r2SCAN+U run on α-Sr2CrO4 [I4/mmm] finished: max. atomic-sphere spin moment ms = 1.67 μ_B
r2SCAN+U run on triclinic La4NiFe3O12 [P-1] (remark: metallic, and in good metals electrons carry most of the heat) finished: Pugh's ductility index (B/G) = 2.23, longitudinal sound velocity vL = 6.31 km/s, vt = 3.34 km/s, Debye-averaged speed of sound = 3.74 km/s, Debye temp. = 486 K, minimal lattice thermal conductivity (k_min) = 1.4 W/(m K)
r2SCAN+rVV10 run on monoclinic SrYAgSe3 [C2/m] finished: average volume per atom = 25.8 Å3/atom
r2SCAN meta-GGA run on tetragonal NaMgAs [P4/nmm] finished: bulk modulus B = 37 GPa
r2SCAN+rVV10 run on cubic CsRb3Cl4 [Pm-3m] finished: distance between the nearest cesium and chlorine atoms = 3.33 angstrom, distance between the nearest rubidium and chlorine atoms = 3.33 angstrom
r2SCAN meta-GGA run on K2PdF6 [P-3m1] finished: average electron effective mass = 4.50 mₑ
r2SCAN+rVV10 run on tetragonal Cs2YbBrCl3 [I4mm] finished: number of electrons in occupied 5p states per Cs atom = 6.0, occupied Cs 5p band centre relative to the VBM = -10.76 eV, number of electrons in occupied 5d states per Yb atom = 1.0, occupied Yb 5d band centre relative to the VBM = -6.23 eV, number of electrons in occupied 4f states per Yb atom = 13.9, occupied Yb 4f band centre relative to the VBM = -0.07 eV
r2SCAN meta-GGA run on orthorhombic Ca3Fe2N4 [Imm2] finished: density of states effective mass for electrons = 2.4 mₑ, Nc at 300 K = 9.2e+19 cm⁻³, energy of the next same-spin conduction band above the lowest conduction band = 0.24 eV, effective mass of a hole (m*h) = 6.4 mₑ, hole DOS mass mdh = 7.7 mₑ, valence band effective density of states Nv at 300 K = 5.3e+20 cm⁻³
r2SCAN+rVV10 run on triclinic C16H15N3O5 [P-1] finished: average partial charge on carbon by Bader partitioning = 0.31 e, average partial charge on hydrogen by Bader partitioning = 0.13 e, average partial charge on oxygen by Bader partitioning = -0.91 e, average partial charge on nitrogen by Bader partitioning = -0.78 e
r2SCAN+U run on monoclinic NiIrO4 [P2/c] finished: hole effective mass at 15 degrees from the direction perpendicular to the bc plane = 2.2 mₑ, hole mass 15° off the c-axis = 4.2 mₑ, hole mass along the b-axis = 20 mₑ
r2SCAN+U+rVV10 run on tetragonal RaFeCl4 [I4122] finished: energy above the convex hull = 82 meV per atom, density ρ = 3.47 g/cm^3, DFT+SOC formation energy = -1.972 eV atom⁻¹
r2SCAN meta-GGA run on tetragonal Pd9PtAu2 [P4/mmm] finished: D(EF) = 1.26 per eV per atom
r2SCAN meta-GGA run on tetragonal CrNi14Al [P4/mmm] finished: smallest nickel–nickel separation d_min = 2.46 angstrom, distance between the nearest chromium and nickel atoms = 2.48 angstrom, distance between the nearest nickel and aluminum atoms = 2.48 angstrom
r2SCAN+SOC run on KInAs [C2/m] finished: spin-orbit-induced spin splitting in the valence band = 0.00 meV, α (VB spin splitting) = 0.00 eV Å, spin splitting ΔCB = 0.00 meV, spin-splitting coefficient α for conduction electrons = 0.00 eV Å
r2SCAN meta-GGA run on ullmannite-type BiIrS finished: number of electrons in occupied 6s states per Bi atom = 1.8, occupied Bi 6s band centre relative to the VBM = -10.83 eV, number of electrons in occupied 6p states per Bi atom = 2.9, occupied Bi 6p band centre relative to the VBM = -3.31 eV, number of electrons in occupied 5d states per Ir atom = 8.0, occupied Ir 5d band centre relative to the VBM = -2.46 eV
r2SCAN meta-GGA run on tetragonal Zn2GeSiP4 [I-4] finished: r2SCAN gap without SOC = 1.39 eV